Simulation summary

HSE06 gives InGaTe in P3m1 a net spin moment of 0.00 Bohr magnetons per atom. revTPSS gives LaRhCu in Imma a net spin moment of 0.00 Bohr magnetons per atom. r2SCAN+rVV10 gives Mg₂InSbN₄ in Pc a net spin moment of 0.00 Bohr magnetons per atom. r2SCAN+U gives Cu₂₃NiO₂₄ in P-1 a net spin moment of 0.02 Bohr magnetons per atom.